Simulation summary

formula; symmetry; theory; net magnetic moment [μB/atom]
Mn₂SrO₄; Ama2; r²SCAN; 0.0
SnSe (tin selenide); P3̄m1; r²SCAN+rVV10; 0.0
Co4F15; P1; r²SCAN+U; 0.1
CoAlO₄H₂; Pmn2₁; r²SCAN+rVV10; 0.0